Computed values

Calculations on Al3As2Sb in I-4m2 with PBE0 yield a computed direct band gap of 2.613 eV. Calculations on VPbAs2Cl2 in P2/m (at 0.5 GPa) with r2SCAN+rVV10 yield a net magnetization of 0.24 Bohr magnetons per atom. Calculations on full-Heusler Co2FeIn (at 3 GPa) with r2SCAN (remark: doubtful) yield a DOS near EF (about ±0.2 eV) of 0.483 states/eV per atom and a spin polarisation of the electronic states near the Fermi level of -30.93 %. With LDA, we obtain for WSnTe4 in Pmn21 a DOS near EF (about ±0.4 eV) of 0.546 states/eV per atom.